1. AuAg2Sn in P3m1: HSE06 (remark: doubtful: it includes the strain energy of another functional's geometry) formation energy from the elements 0.09 eV per atom
2. Zn5S4Te in R3m, at 1.5 GPa: HSE06 calculated lowest direct bandgap 1.189 eV